{"formula": "As1 Ge2 S3 Sc6", "sg": "C2/m, #12", "xc": "r²SCAN", "mean Bader charge (Sc) [e]": 1.65, "mean Bader charge (Ge) [e]": -1.83, "mean Bader charge (As) [e]": -1.73, "mean Bader charge (S) [e]": -1.50}
{"formula": "CaLa2Mg2", "sg": "Cmcm", "xc": "r²SCAN", "mean Bader charge (Ca) [e]": 1.20, "mean Bader charge (La) [e]": 0.20, "mean Bader charge (Mg) [e]": -0.80}
{"formula": "Ag2 Mg6 Pd1", "sg": "P-3m1, #164", "xc": "r²SCAN", "mean Bader charge (Mg) [e]": 1.35, "mean Bader charge (Pd) [e]": -2.17, "mean Bader charge (Ag) [e]": -2.97}
{"formula": "Ca2 F1 Sr1", "sg": "Fd-3m, #227", "xc": "r2SCAN+rVV10", "mean Bader charge (Sr) [e]": 1.06, "mean Bader charge (Ca) [e]": -0.03, "mean Bader charge (F) [e]": -0.99}
{"formula": "Hf1 La2 O6 Sr1", "sg": "R3, #146", "xc": "r²SCAN", "mean Bader charge (Sr) [e]": 1.58, "mean Bader charge (La) [e]": 2.12, "mean Bader charge (Hf) [e]": 2.66, "mean Bader charge (O) [e]": -1.41}
{"formula": "B2 Co2 Nd1", "sg": "P2₁/c, #14", "xc": "r²SCAN", "mean Bader charge (Nd) [e]": 1.59, "mean Bader charge (Co) [e]": -0.24, "mean Bader charge (B) [e]": -0.55}
{"formula": "eta-Zr₃V₃N", "xc": "r²SCAN", "mean Bader charge (Zr) [e]": 1.14, "mean Bader charge (V) [e]": -0.50, "mean Bader charge (N) [e]": -1.93}
{"formula": "B6 Ba7 Ga1 O18", "sg": "R-3, #148", "xc": "r²SCAN", "mean Bader charge (Ba) [e]": 1.63, "mean Bader charge (Ga) [e]": 2.06, "mean Bader charge (B) [e]": 2.39, "mean Bader charge (O) [e]": -1.55}
{"formula": "Cr2 V1", "sg": "Cmcm, #63", "xc": "r²SCAN", "mean Bader charge (V) [e]": 0.46, "mean Bader charge (Cr) [e]": -0.23}
{"formula": "C₅H₇BrO₂Pd", "sg": "P-1, #2", "xc": "r2SCAN+rVV10", "mean Bader charge (Pd) [e]": 0.41, "mean Bader charge (H) [e]": 0.09, "mean Bader charge (C) [e]": 0.35, "mean Bader charge (O) [e]": -1.19, "mean Bader charge (Br) [e]": -0.43}
{"formula": "Ba1 Ga2 In6", "sg": "P4/mmm, #123", "xc": "r²SCAN", "mean Bader charge (Ba) [e]": 1.20, "mean Bader charge (In) [e]": -0.04, "mean Bader charge (Ga) [e]": -0.50}
{"formula": "C₇H₃Br₂N", "sg": "C2/m, #12", "xc": "r2SCAN+rVV10", "mean Bader charge (C) [e]": 0.14, "mean Bader charge (H) [e]": 0.11, "mean Bader charge (N) [e]": -1.25, "mean Bader charge (Br) [e]": -0.04}